| Crystal | Symmetry | System | Theory | Remark | Result |
|---|---|---|---|---|---|
| alpha-Al2O3 | R-3c | F on O's site next to Y on Al's site, charge -1 | DFT (r2SCAN) | - | Bader atomic charge at a single Al site (distance to defect centre: 2.2 Å) 2.50 e; Bader atomic charge at a single Al site (distance to defect centre: 2.3 Å) 2.39 e; Bader atomic charge at a single O site (distance to defect centre: 2.3 Å) -1.62 e; Bader atomic charge at a single O site (distance to defect centre: 2.5 Å) -1.63 e; Bader atomic charge at a single Al site (distance to defect centre: 2.5 Å) 1.48 e; Bader atomic charge at a single O site (distance to defect centre: 2.6 Å) -1.62 e |
| Si(100)-(2×1), with one Br on each dimer atom | - | Al atom (in CH3AlCl; bonded to C and Cl, and to Br of the surface) of reacted AlMe2Cl (split into CH3AlBrCl (with Br from the slab, with no bond to the surface) and CH3 (on Si)), coverage 0.85 per nm² | r2SCAN on r2SCAN+rVV10 geometries | other products may be lower | Q_Bader of Al (ground state) 2.28 e; Bader charge of Al with the core hole (hole charge included) 2.23 e; adsorbate's uptake of Bader electrons in response to core ionisation (overstates the charge transfer) 0.54 |
| Ru(0001) with 1 ML of H in fcc sites | - | Al atom (in a molecule with no bond to the surface; bonded to O and 2 C) of intact adsorbed AlMe2(OiPr), adsorbed at a surface density of 0.99 × 10¹⁴ per cm² | r2SCAN on r2SCAN+rVV10 geometries | at best metastable, as a reacted form is lower; a charge-transfer final state, so the main line may lie higher | Bader charge of Al with the core hole (hole charge included) 2.29 e; adsorbate's uptake of Bader electrons in response to core ionisation (overstates the charge transfer) 0.46 |
| amorphous Si3N4 slab with 4.3 F/nm² and 4.3 NH/nm² on its surface | - | Al atom (bonded to 3 Cl, and to N of the surface) of intact adsorbed AlCl3, adsorbed at a surface density of 0.86 × 10¹⁴ per cm² | r2SCAN on r2SCAN+rVV10 geometries | one small patch, and a learned potential made the glass; the surface is metastable, as it has a lower form | Q_Bader of Al (ground state) 2.39 e; Bader charge of Al with the core hole (hole charge included) 2.60 e; adsorbate's uptake of Bader electrons in response to core ionisation (overstates the charge transfer) 0.19 |
| bare Al(111) | - | surface Al atom (bonded to 6 Al, and to N of the adsorbate; 0.6 Å above the adsorbate-free surface's top heavy atom; one of 2 alike) beside intact adsorbed Ti(NMe2)4, coverage 0.91 per nm² | r2SCAN on r2SCAN+rVV10 geometries | partly dissociated, with a bond stretched by over 18% | Q_Bader of Al (ground state) 0.81 e; Bader charge of Al with the core hole (hole charge included) -0.36 e |